Simulation summary

HSE06@PBE run on ordered Ge0.25Si0.75(010) surface in Pmc21, 13.4 Å film, hydrogen-capped finished: ionization energy = 4.73 eV
revPBE run on lonsdaleite (C) in P63/mmc, (10-10) surface, 17.4 Å film, hydrogen-capped finished: ionization energy = 2.73 eV
r2SCAN meta-GGA run on Al5InAs6 in Cm, (010) surface, 12.2 Å film finished: ionization energy = 5.56 eV
r2SCAN meta-GGA run on S4SnTi(110) surface in Imma, 5.0 Å film finished: ionization energy = 6.23 eV
DFT (PBE) run on ordered SnS0.5Se0.5(100) surface in Pmn21, 8.2 Å film finished: ionization energy = 5.06 eV
r2SCAN meta-GGA run on 4H-SiC in P63mc, (10-10) surface, 5.3 Å film, hydrogen-capped finished: ionization energy = 5.31 eV
DFT-LDA run on Al3PAsSb in Cm, (010) surface, 6.1 Å film finished: ionization energy = 5.47 eV
PBE+D3(BJ) run on Al2NP(11-20) surface in R3m, 6.9 Å film finished: ionization energy = 5.14 eV